DFT results

Within DFT-r2SCAN, Au4In2Rb (space group I4/mcm) is found to have a wavelength of the dip in R(λ) of 480 nm and a dip reflectivity R_dip of 49 %.
Within r2SCAN+rVV10, Cl5CsMgTl2 (space group Immm) is found to have an energy offset between the first and second valence bands of 0.76 eV.
Within DFT-r2SCAN, Mg2Ni3Sn (space group R-3m) is found to have a number of 3d electrons per nickel atom in filled states of 9.0, a normalized first moment of the occupied Ni 3d projected density of states about E_F of -1.65 eV, a number of 5s electrons per tin atom in filled states of 1.5, a normalized first moment of the occupied Sn 5s projected density of states about E_F of -8.61 eV, a number of 5p electrons per tin atom in filled states of 3.5 and a normalized first moment of the occupied Sn 5p projected density of states about E_F of -4.03 eV.
Within r2SCAN shifted to the HSE06 gap, Na2NpS6Sc2 (space group C2/m) is found to have a direct absorption onset at α = 1 μm⁻¹ of 3.14 eV, a calculated absorption onset energy minus bandgap of 0.23 eV, a direct absorption onset at α = 10 μm⁻¹ of 3.74 eV, a direct absorption coefficient at 589 nm of 0.00 per μm and an ideal PCE at 0.5 μm absorber thickness (direct transitions only) of 3.0 %.
Within r2SCAN+rVV10, C26H40FeN2O2 (space group P-1) is found to have a number of 2p electrons per nitrogen atom in filled states of 3.0, a centre of gravity of the occupied N 2p states with respect to the top of the valence band of -5.05 eV, a number of 1s electrons per hydrogen atom in filled states of 0.7, a centre of gravity of the occupied H 1s states with respect to the top of the valence band of -6.04 eV, a number of 3d electrons per iron atom in filled states of 6.7 and a centre of gravity of the occupied Fe 3d states with respect to the top of the valence band of -0.61 eV.
LiMnBO3 (space group P-6) was studied in r2SCAN+U, where its bulk-to-shear modulus ratio equals 3.13, its v_l equals 6.65 km s⁻¹, its transverse sound velocity equals 3.15 km s⁻¹, its average sound velocity equals 3.54 km s⁻¹, its Debye temperature T_D equals 488 K and its κ_L,min equals 1.5 W/(m K).
GaNiPt (space group C2/m) was studied in DFT-r2SCAN (remark: metallic, and in good metals electrons carry most of the heat), where its bulk-to-shear modulus ratio equals 3.06, its v_l equals 4.65 km s⁻¹, its transverse sound velocity equals 2.22 km s⁻¹, its average sound velocity equals 2.50 km s⁻¹, its Debye temperature T_D equals 314 K and its κ_L,min equals 0.90 W/(m K).
BaPb2F6 (space group C2/m) was studied in DFT-r2SCAN, where its Pb–F nearest-neighbor distance equals 2.33 Å and its Ba–F nearest-neighbor distance equals 2.61 Å.